Simulation summary

PBEsol on r2SCAN geometries run on NbAl3 in I4/mmm, cadmium impurity atoms dissolved, rich limits set by the pure elements or spontaneous vacancies, ignoring other compounds (remark: the same calculation in r2SCAN missed its lab check) finished: equilibrium activation energy for diffusion by the Al vacancy mechanism, relative to its most stable site (Nb-rich limit) = 2.75 eV, equilibrium activation energy Q for diffusion via Al vacancies in the Al-rich limit, measured from its lowest-energy site = 3.31 eV